DFT results

We ran transition-state theory on r²SCAN+rVV10 on (tert-butyl)(dimethylamino)dimethylsilane adsorbed on amorphous Al2O3 surface bearing 7.2 OH groups per nm² (1.11 nm² supercell) (remark: not checked against measurements; one patch of a glass that a learned potential made; the slab has a lower form) and found that its activation energy of non-dissociative desorption at 250 °C (Arrhenius) is 0.98 eV, its log10(ν_des / s⁻¹) for desorption of the intact molecule at 250 °C is 19.1, its log10 k_des (k_des in s⁻¹) for desorption of the intact molecule at 150 °C is 7.4, its log10 k_des (k_des in s⁻¹) for desorption of the intact molecule at 250 °C is 9.6, its log10 k_des (k_des in s⁻¹) for desorption of the intact molecule at 350 °C is 11.1 and its log10 k_des (k_des in s⁻¹) for desorption of the intact molecule at 450 °C is 12.2.
We ran transition-state theory on optB88-vdW//r²SCAN+rVV10 on MoF6 adsorbed on 4H-SiC(0001) slab with every top-layer silicon atom terminated by one OH group (0.98 nm² supercell) (remark: not checked against measurements; an electron probably moves on adsorption; on the hexagonally stacked one of this polytype's two terraces) and found that its activation energy of non-dissociative desorption at 250 °C (Arrhenius) is 0.29 eV, its log10 k_des (k_des in s⁻¹) for desorption of the intact molecule at 150 °C is 11.3, its log10 k_des (k_des in s⁻¹) for desorption of the intact molecule at 250 °C is 12.0, its log10 k_des (k_des in s⁻¹) for desorption of the intact molecule at 350 °C is 12.4 and its log10 k_des (k_des in s⁻¹) for desorption of the intact molecule at 450 °C is 12.7.
When Si2H6 adsorbed on amorphous SiO2 with 4.1 OH per nm² (1.45 nm² cell) is calculated with transition-state theory on optB88-vdW//r²SCAN+rVV10 (remark: not checked against measurements; one patch of a glass that a learned potential made; the slab has a lower form), the activation energy of non-dissociative desorption at 250 °C (Arrhenius) is 0.59 eV, the log10 k_des (k_des in s⁻¹) for desorption of the intact molecule at 150 °C is 8.3, the log10 k_des (k_des in s⁻¹) for desorption of the intact molecule at 250 °C is 9.7, the log10 k_des (k_des in s⁻¹) for desorption of the intact molecule at 350 °C is 10.6 and the log10 k_des (k_des in s⁻¹) for desorption of the intact molecule at 450 °C is 11.2.
When tetrakis(dimethylamido)hafnium adsorbed on a full inhibitor layer of pyridine (bound by pyridine → pyridine*; 2.5 per nm²) on Ru (0001), bare (1.57 nm² supercell) is calculated with transition-state theory on rev-vdW-DF2//r²SCAN+rVV10 (remark: not checked against measurements; with estimated vibrations), the activation energy of non-dissociative desorption at 250 °C (Arrhenius) is 0.66 eV, the log10 k_des (k_des in s⁻¹) for desorption of the intact molecule at 150 °C is 11.2 and the log10 k_des (k_des in s⁻¹) for desorption of the intact molecule at 250 °C is 12.8.
We ran transition-state theory on optB88-vdW//r²SCAN+rVV10 on AlCl3 adsorbed on a full inhibitor layer of butanethiol (bound by BuSH → C4H9* + S* + ½ H2; 2.7 per nm²), less one molecule per cell, on bare W(110) (1.48 nm² cell) (remark: not checked against measurements; with estimated vibrations) and found that its activation energy of non-dissociative desorption at 250 °C (Arrhenius) is 2.26 eV, its log10 k_des (k_des in s⁻¹) for desorption of the intact molecule at 150 °C is -10.2, its log10 k_des (k_des in s⁻¹) for desorption of the intact molecule at 250 °C is -5.0 and its log10 k_des (k_des in s⁻¹) for desorption of the intact molecule at 350 °C is -1.6.
When bis(tert-butylimido)bis(dimethylamido)molybdenum adsorbed on a full inhibitor layer of bis(dimethylamino)dimethylsilane (bound by SiMe2(NMe2)2 → SiC4H12N* + C2H6N*; 1.1 per nm²), less one molecule per cell, on clean TiN(100) surface (1.78 nm² supercell) is calculated with transition-state theory on optB88-vdW//r²SCAN+rVV10 (remark: not checked against measurements; with estimated vibrations), the activation energy of non-dissociative desorption at 250 °C (Arrhenius) is 3.40 eV, the log10 k_des (k_des in s⁻¹) for desorption of the intact molecule at 150 °C is -16.3, the log10 k_des (k_des in s⁻¹) for desorption of the intact molecule at 250 °C is -8.5 and the log10 k_des (k_des in s⁻¹) for desorption of the intact molecule at 350 °C is -3.3.
When bis(dimethylamino)dimethylsilane adsorbed on AlN(0001) with θ(NH2) = 0.75 and θ(NH3) = 0.25 per top-layer Al atom (1.00 nm² supercell) is calculated with transition-state theory on HSE06-D3(BJ)//r²SCAN+rVV10 (remark: not checked against measurements; the polar slab has an unscreened field), the activation energy of non-dissociative desorption at 250 °C (Arrhenius) is 0.49 eV, the log10 k_des (k_des in s⁻¹) for desorption of the intact molecule at 150 °C is 11.8 and the log10 k_des (k_des in s⁻¹) for desorption of the intact molecule at 250 °C is 13.0.
We ran transition-state theory on rev-vdW-DF2//r²SCAN+rVV10 on bis(ethylcyclopentadienyl)ruthenium adsorbed on beta-Si3N4 (0001) with 6.0 OH and 6.0 NH groups per nm² (1.50 nm² supercell) (remark: not checked against measurements; the slab has a lower form) and found that its activation energy of non-dissociative desorption at 250 °C (Arrhenius) is 0.65 eV, its log10 k_des (k_des in s⁻¹) for desorption of the intact molecule at 150 °C is 10.0, its log10 k_des (k_des in s⁻¹) for desorption of the intact molecule at 250 °C is 11.5 and its log10 k_des (k_des in s⁻¹) for desorption of the intact molecule at 350 °C is 12.5.